{"compound": "3C-SiC", "space_group": "F-43m", "system": "B on Si's site", "method": "DD-RSH-CAM", "B displacement from the ideal lattice site, charge state 0 [angstrom]": 0.30}